DFT results

crystal; symmetry; system; theory; remark; surface energy [J/m²]
RhCo4(10-11); R-3m; film 8.8 angstroms in thickness; PET-OMat-S (machine-learned potential); -; 2.33
AgGaTe2(11-20); R3m; film 4.4 angstroms in thickness; PET-MAD-S 1.6 (machine-learned potential); -; 0.15
CaLaZn(1 0 0); I4mm; film 7.2 angstroms in thickness; SevenNet-l3i5 (machine-learned potential); -; 0.46
BaHfAs2; P63/mmc; (11-20) surface, 4.0 Å film; r2SCAN meta-GGA; -; 0.56
Zn2Cr3O8(1 0 0); C2/m; film 4.7 angstroms in thickness; rMS-RPBEl; doubtful: it includes the strain energy of another functional's geometry; 0.48
MgInBi; F-43m; (110) surface, 7.4 Å film; SG4; -; 0.54
beta-MoB; Cmcm; (100) surface, 7.8 Å film; AM05; doubtful: it includes the strain energy of another functional's geometry; 4.25
La2Pd2Te(1 0 0); P4/mbm; film 7.8 angstroms in thickness; MACE-MPA-0 (machine-learned potential); -; 0.69
CoCu2(0 0 1); P2/m; film 6.2 angstroms in thickness; HSEsol; doubtful: it includes the strain energy of another functional's geometry; 1.82
MgYAl4(1 0 0); Immm; film 8.9 angstroms in thickness; GGA-PBEsol; -; 1.19
Hf2AlN(11-20); R-3m; film 6.3 angstroms in thickness; r2SCAN meta-GGA; -; 2.03
NbVMo2(1 1 0); Fm-3m; film 4.4 angstroms in thickness; HISS+SOC; doubtful: it includes the strain energy of another functional's geometry; 3.03
Mg2PdAl(11-20); P63/mmc; film 10.9 angstroms in thickness; GGA-PBEsol; -; 1.25
Sc4S; R-3m; (10-11) surface, 5.8 Å film; HSE06 hybrid DFT; doubtful: it includes the strain energy of another functional's geometry; 0.91
VWPd4; P4/mmm; (101) surface, 10.6 Å film; r2SCAN meta-GGA; doubtful; 2.06
UNi2(10-10); P63/mmc; film 12.6 angstroms in thickness; SevenNet-0 (machine-learned potential); -; 1.64